{"formula": "Ti4Mg3N7", "sg": "No. 12", "xc": "r2SCAN meta-GGA", "bulk modulus K [GPa]": 231}
{"formula": "HfSe", "sg": "No. 129", "xc": "r²SCAN+D4", "bulk modulus K [GPa]": 73}
{"formula": "Sm3VO7", "sg": "C2/m", "xc": "r2SCAN meta-GGA", "bulk modulus K [GPa]": 96}
{"formula": "DyCsSb2Se5", "sg": "No. 62", "xc": "r²SCAN+rVV10", "bulk modulus K [GPa]": 33}
{"formula": "MnNiMgF6", "sg": "No. 31", "xc": "r²SCAN+U", "bulk modulus K [GPa]": 106}
{"formula": "ZrOSe", "sg": "No. 198", "xc": "r2SCAN meta-GGA", "bulk modulus K [GPa]": 133}
{"formula": "Zn4SeS3", "sg": "No. 38", "xc": "r2SCAN meta-GGA", "bulk modulus K [GPa]": 68}
{"formula": "Sc4NiN3", "sg": "No. 99", "xc": "DFT-LDA", "bulk modulus K [GPa]": 187}
{"formula": "HfInCuSe3", "sg": "No. 63", "xc": "r²SCAN+rVV10", "bulk modulus K [GPa]": 43}
{"formula": "ZnSi4C4", "sg": "P-3m1", "xc": "r2SCAN meta-GGA", "bulk modulus K [GPa]": 187}
{"formula": "ZnBPO", "sg": "No. 160", "xc": "r2SCAN meta-GGA", "bulk modulus K [GPa]": 144}
{"formula": "SnBi2AgTlSe2S3", "sg": "No. 160", "xc": "r²SCAN+rVV10", "bulk modulus K [GPa]": 54}